Calculated properties

O-precovered Ru(0001) (0.25 ML, hcp sites, 2×2), surface Ru atom (bonded to 9 Ru, and to F of the adsorbate; 1.2 Å below the adsorbate-free surface's top heavy atom; one of 2 alike) beside intact adsorbed HfF4, coverage 0.99 per nm² by PBEsol ΔSCF on r2SCAN+rVV10 geometries (remark: its lab check passed, but had no case like this) -> core-level Ru 3d5/2 binding energy (from the Fermi level, calibrated to one measured line) 279.70 eV, core-level Ru 3d5/2 binding-energy shift (relative to the substrate's own line) -0.30 eV